DFT results

| formula | symmetry | method | result |
|---|---|---|---|
| As1 Ca1 Ir1 | Cmcm, no. 63 | DFT-r2SCAN | 3d-projected local density of states at the Fermi level per eV per calcium atom 0.19; 5d-projected local density of states at the Fermi level per eV per iridium atom 0.30; 4s-projected local density of states at the Fermi level per eV per arsenic atom 0.015; 4p-projected local density of states at the Fermi level per eV per arsenic atom 0.18 |
| As4 Cu3 Rh1 Sr2 | P-4m2, no. 115 | DFT-r2SCAN | 4d-projected local density of states at the Fermi level per eV per strontium atom 0.26; 4d-projected local density of states at the Fermi level per eV per rhodium atom 0.92; 3d-projected local density of states at the Fermi level per eV per copper atom 0.13; 4s-projected local density of states at the Fermi level per eV per arsenic atom 0.036; 4p-projected local density of states at the Fermi level per eV per arsenic atom 0.35 |